We ran PBEsol ΔSCF on r²SCAN geometries on an O atom (bonded to 2 W at 2.03 to 2.17 Å and 2 Zr at 2.13 to 2.20 Å; 2.4 Å from the defect's centre; 1.5 Å outside the electrode's outer plane that the polarization points towards) at interstitial H (0.4 Å outside the electrode's outer plane that the polarization points towards) in a stack of orthorhombic Hf0.5Zr0.5O2 between W(001) electrodes with 6.0 more O per nm² (remark: atoms' shifts narrowly missed their lab check; one small model of the interface; the stack has a lower, rebuilt form; the oxide's binding energies are probably too high) and found that its EB(O 1s) relative to EF, calibrated to one measured peak is 531.08 eV.